First-principles data

[hybrid DFT (HSE06)] Bi1 Pb1 Rb1 (space group P63mc): density = 6.461 g/cm³, mean distance to the nearest neighbour = 3.287 Å, lattice constant a = 4.689 Å, lattice constant c = 13.54 Å, mean distance from the Bi site to its 3 nearest neighbours = 3.079 Å